Computed values

Crystal; System; Theory; Remark; A_iso(⁶⁹Ga) [MHz]; Axial hyperfine coupling constant b of ⁶⁹Ga (with A∥ = a + 2b) [MHz]
hexagonal gallium mononitride; Mo interstitial, charge +1, spin 1/2, about C3v symmetry, nucleus: Ga with 4 N at 1.92 to 2.00 Å and 1 Mo at 2.69 Å, 2.69 Å from the atom with the most spin, mean of 3 alike; hybrid DFT (HSE06); the isotropic part lacks core polarization; -1.23; -0.69